Q: What does the RPA on formation and cohesion (on PBEsol's orbitals) give for CaLa2O6Zr in R3 (remark: from hcp Zr)?
A: The RPA energy of formation ΔE_f is -3.53 eV per atom.

Q: What does r²SCAN give for Ca3Cr2O5 in Immm?
A: The enthalpy of formation is -2.71 eV per atom.

Task: estimate the r²SCAN+rVV10 result for AsGaO3 in P6_322.
Answer: net magnetization 0.00 Bohr magnetons per atom

Q: What does r²SCANh give for CuMnO5P in C2/c?
A: The volume per atom is 10.8 Å³/atom.

Q: What does GGA-PBE give for Ca2Cd3Pb in P6_3/mmc?
A: The calculated VBM–CBM gap is 0.00 eV.

Q: What does r²SCAN give for O4ThZr in P4/mmm?
A: The calculated smallest direct gap is 3.31 eV.

Q: What does r²SCAN+U give for K2NiPdF6 in P4/mmm?
A: The volume per atom is 14.3 Å³/atom.

Task: estimate the GGA-PBEsol result for FeMnZr in Imma.
Answer: net magnetization 0.72 Bohr magnetons per atom